DFT results

Crystal	Symmetry	System	Functional	Result
rhombohedral CaCoF$_6$	R$\bar{3}$m, No. 166	-	DFT (PBEsol)	average DOS within approximately ±0.2 eV of the Fermi level 0.714 states/eV per atom; spin polarization around the Fermi energy -99.97 %; largest local magnetic moment (spin contribution) 0.729 μ_B
tetragonal Tl$_4$BiSb$_3$	I4/mmm, No. 139	at the lattice parameters of In$_4$BiSb$_3$	r2SCAN+D3(BJ)	average DOS within approximately ±0.2 eV of the Fermi level 0.445 states/eV per atom